{"formula": "zinc-blende SiC", "case": "Ru_Si, net magnetization 1 μB (q = +1), 0 μB (q = 0)", "xc": "DD-r2SCAN + one-dimensional multiphonon theory with HSE06 coupling", "remark": "other routes probably dominate; such values missed their lab check badly, and real capture can be far faster", "σp (direct multiphonon, 300 K, q = 0) [cm²]": 3.2e-24}
{"formula": "wurtzite GaN", "sg": "P6_3mc, no. 186", "case": "nearest-neighbor As_N–N_i pair, net magnetization 1 μB (q = +2), 0 μB (q = +1)", "xc": "HSE06 + one-dimensional multiphonon theory", "remark": "it has rearranged away from the named sites; one charge is never the lowest (negative U); the pair isn't bound at some charges; such values missed their lab check badly, and real capture can be far faster", "σp (direct multiphonon, 300 K, q = +1) [cm²]": 1.8e-19, "σp (direct multiphonon, 150 K, q = +1) [cm²]": 2.1e-20, "σp (direct multiphonon, 450 K, q = +1) [cm²]": 6.6e-19, "direct multiphonon rate coefficient for hole capture at room temperature into the defect with initial charge q = +1 [cm³/s]": 1.8e-12, "activation energy of the hole capture cross section near 300 K for charge state +1 [eV]": 0.08}
{"formula": "rutile GeO2", "sg": "P4_2/mnm, no. 136", "case": "Rh_Ge, net magnetization 2 μB (q = +1), 1 μB (q = 0)", "xc": "HISS + one-dimensional multiphonon theory with HSE06 coupling", "remark": "other routes probably dominate; such values missed their lab check badly, and real capture can be far faster", "σp (direct multiphonon, 300 K, q = 0) [cm²]": 5.3e-20}
{"formula": "indium gallium zinc oxide (InGaZnO4)", "sg": "P2/m, no. 10", "case": "V_In, cation-ordered model, 6-fold O-coordinated In site, mean neighbour distance 2.19 Å, spin moment 1 μB at charge 0 and 2 μB at charge -1, higher-energy local minimum at charge 0", "xc": "HSE06 + one-dimensional multiphonon theory", "remark": "may be a broken-symmetry spin state; one charge is never the lowest (negative U); the carrier's state changes on the way, so the curve is extrapolated; the carrier changes its orbital on the way; from an extrapolated curve; such values missed their lab check badly, and real capture can be far faster", "direct NMP electron capture cross section, 300 K, charge state 0 [cm²]": 1.1e-18, "direct NMP electron capture cross section, 150 K, charge state 0 [cm²]": 1.1e-19, "direct NMP electron capture cross section, 450 K, charge state 0 [cm²]": 5.2e-18, "direct multiphonon electron capture coefficient at room temperature for the defect in charge state 0 [cm³/s]": 2.5e-11, "apparent activation energy for thermally activated electron capture, from σn(T) near 300 K, capture at charge 0 [eV]": 0.10}
{"formula": "rutile (TiO2)", "case": "Co_Ti, net magnetization 3 μB (q = +2), 2 μB (q = +1)", "xc": "DD-r2SCAN + one-dimensional multiphonon theory with HSE06 coupling", "remark": "the same atoms are lower as another defect; one charge is never the lowest (negative U); the carrier changes its orbital on the way; depends on the cell's size; the host also self-traps holes; from an extrapolated curve; such values missed their lab check badly, and real capture can be far faster", "σp (direct multiphonon, 300 K, q = +1) [cm²]": 3e-15}
{"formula": "quartz (SiO2)", "sg": "P3_221, no. 154", "case": "nearest-neighbor C_Si–V_O pair, net magnetization 0 μB (q = 0), 1 μB (q = -1), metastable geometry for q = 0", "xc": "HISS + one-dimensional multiphonon theory with HSE06 coupling", "remark": "it has rearranged away from the named sites; such values missed their lab check badly, and real capture can be far faster", "direct NMP electron capture cross section, 300 K, charge state 0 [cm²]": 4.6e-20}
{"formula": "c-Si", "case": "nearest-neighbor Ge_Si–F_i pair, net magnetization 1 μB (q = 0), 0 μB (q = -1), metastable geometry for q = 0", "xc": "DD-r2SCAN + one-dimensional multiphonon theory with HSE06 coupling", "remark": "one charge is never the lowest (negative U); the pair isn't bound at some charges; from an extrapolated curve; near or past the s-wave limit, so it only shows fast capture; such values missed their lab check badly, and real capture can be far faster", "σp (direct multiphonon, 300 K, q = -1) [cm²]": 4e-13}
{"formula": "α-Al2O3", "sg": "R-3c", "case": "Zn on Al's site next to interstitial H, net spin 1 μB at charge -1 and 0 μB at charge -2", "xc": "r2SCAN + one-dimensional multiphonon theory with HSE06 coupling", "remark": "one charge is never the lowest (negative U); the pair isn't bound at some charges; such values missed their lab check badly, and real capture can be far faster", "direct NMP electron capture cross section, 300 K, charge state -1 [cm²]": 2.2e-16}
{"formula": "bixbyite In2O3", "sg": "Ia-3, no. 206", "case": "Re_In, In site with 6 O ligands, mean bond length 2.19 Å, net spin moment 0 μB when the charge is +4 and 1 μB when it is +3", "xc": "HSE06 + one-dimensional multiphonon theory", "remark": "from an extrapolated curve; other routes probably dominate; depends on where the coupling is taken; such values missed their lab check badly, and real capture can be far faster", "direct NMP electron capture cross section, 300 K, charge state +4 [cm²]": 2.4e-19, "direct NMP electron capture cross section, 150 K, charge state +4 [cm²]": 9.9e-20, "direct NMP electron capture cross section, 450 K, charge state +4 [cm²]": 8e-19, "direct multiphonon electron capture coefficient at room temperature for the defect in charge state +4 [cm³/s]": 6.1e-12, "apparent activation energy for thermally activated electron capture, from σn(T) near 300 K, capture at charge +4 [eV]": 0.06}
{"formula": "HfZrO4", "sg": "Pc", "case": "interstitial N, net spin 0 μB at charge +3 and 1 μB at charge +2, in a metastable form at charge +3", "xc": "DD-r2SCAN + one-dimensional multiphonon theory with HSE06 coupling", "remark": "the host also self-traps holes; such values missed their lab check badly, and real capture can be far faster", "σp (direct multiphonon, 300 K, q = +2) [cm²]": 2.3e-18}
{"formula": "wurtzite AlN", "case": "nearest-neighbor C_N–V_Al pair, net magnetization 0 μB (q = 0), 1 μB (q = -1), metastable geometry for q = 0", "xc": "HISS + one-dimensional multiphonon theory with HSE06 coupling", "remark": "one charge is never the lowest (negative U); the same atoms are lower as another defect; a lower electronic state was found; other routes probably dominate; such values missed their lab check badly, and real capture can be far faster", "σp (direct multiphonon, 300 K, q = -1) [cm²]": 5e-15}
{"formula": "β-Ga2O3", "case": "Se_O, oxygen site having 3 gallium neighbours, mean distance 1.91 Å, excess of spin-up over spin-down worth 0 μB at charge +4 and 1 μB at charge +3, charge +4 relaxed to a metastable form", "xc": "HSE06 + one-dimensional multiphonon theory", "remark": "it has rearranged away from the named sites; one charge is never the lowest (negative U); an unsure charge correction; the carrier changes its orbital on the way; from an extrapolated curve; depends on where the coupling is taken; such values missed their lab check badly, and real capture can be far faster", "direct NMP electron capture cross section, 300 K, charge state +4 [cm²]": 4.1e-14, "direct NMP electron capture cross section, 150 K, charge state +4 [cm²]": 6.5e-14, "direct NMP electron capture cross section, 450 K, charge state +4 [cm²]": 3.5e-14, "direct multiphonon electron capture coefficient at room temperature for the defect in charge state +4 [cm³/s]": 9.3e-07, "apparent activation energy for thermally activated electron capture, from σn(T) near 300 K, capture at charge +4 [eV]": -0.01}
{"formula": "wurtzite ZnO", "sg": "P6_3mc, no. 186", "case": "Pb_Zn, net magnetization 0 μB (q = +2), 1 μB (q = +1)", "xc": "r2SCAN + one-dimensional multiphonon theory with HSE06 coupling", "remark": "from an extrapolated curve; near or past the s-wave limit, so it only shows fast capture; such values missed their lab check badly, and real capture can be far faster", "direct NMP electron capture cross section, 300 K, charge state +2 [cm²]": 8.4e-13}
{"formula": "monoclinic HfO2", "case": "nearest-neighbor Si_Hf–H_i pair, net magnetization 1 μB (q = 0), 0 μB (q = -1)", "xc": "DD-r2SCAN + one-dimensional multiphonon theory with HSE06 coupling", "remark": "one charge is never the lowest (negative U); one vibration describes it poorly; the host also self-traps holes; near or past the s-wave limit, so it only shows fast capture; such values missed their lab check badly, and real capture can be far faster", "σp (direct multiphonon, 300 K, q = -1) [cm²]": 1.5e-14}
{"formula": "β-Si3N4", "sg": "P6_3/m, no. 176", "case": "nearest-neighbor Al_Si–Si_N pair, N site with 3 Si ligands, mean bond length 1.74 Å, net spin moment 1 μB when the charge is -1 and 0 μB when it is -2", "xc": "r2SCAN + one-dimensional multiphonon theory with HSE06 coupling", "remark": "one charge is never the lowest (negative U); the pair isn't bound at some charges; from an extrapolated curve; other routes probably dominate; such values missed their lab check badly, and real capture can be far faster", "σp (direct multiphonon, 300 K, q = -2) [cm²]": 2.2e-21}
{"formula": "monoclinic ZrO2", "sg": "P2_1/c, no. 14", "case": "F_O, O site with 3 Zr ligands, mean bond length 2.09 Å, net spin moment 0 μB when the charge is +1 and 1 μB when it is 0", "xc": "DD-r2SCAN + one-dimensional multiphonon theory with HSE06 coupling", "remark": "from an extrapolated curve; near or past the s-wave limit, so it only shows fast capture; such values missed their lab check badly, and real capture can be far faster", "direct NMP electron capture cross section, 300 K, charge state +1 [cm²]": 1.2e-12}
{"formula": "C", "sg": "Fd-3m, no. 227", "case": "N_C, net magnetization 0 μB (q = +1), 1 μB (q = 0)", "xc": "HISS + one-dimensional multiphonon theory with HSE06 coupling", "remark": "the carrier changes its orbital on the way; from an extrapolated curve; other routes probably dominate; near or past the s-wave limit, so it only shows fast capture; such values missed their lab check badly, and real capture can be far faster", "direct NMP electron capture cross section, 300 K, charge state +1 [cm²]": 1.6e-13}
{"formula": "tetragonal SrTiO3", "sg": "I4/mcm", "case": "Mn on Ti's site, net spin 3 μB at charge 0 and 4 μB at charge -1", "xc": "HSE06 + one-dimensional multiphonon theory", "remark": "the carrier changes its orbital on the way; depends on the cell's size; may include a distortion of the host itself; from an extrapolated curve; such values missed their lab check badly, and real capture can be far faster", "direct NMP electron capture cross section, 300 K, charge state 0 [cm²]": 3e-16, "direct NMP electron capture cross section, 150 K, charge state 0 [cm²]": 4.7e-16, "direct NMP electron capture cross section, 450 K, charge state 0 [cm²]": 2.2e-16, "direct multiphonon electron capture coefficient at room temperature for the defect in charge state 0 [cm³/s]": 3.5e-09, "apparent activation energy for thermally activated electron capture, from σn(T) near 300 K, capture at charge 0 [eV]": -0.02}
{"formula": "rutile SnO2", "sg": "P42/mnm", "case": "Hg on Sn's site, net spin 1 μB at charge -1 and 0 μB at charge -2", "xc": "HISS + one-dimensional multiphonon theory with HSE06 coupling", "remark": "from an extrapolated curve; other routes probably dominate; such values missed their lab check badly, and real capture can be far faster", "σp (direct multiphonon, 300 K, q = -2) [cm²]": 1.9e-24}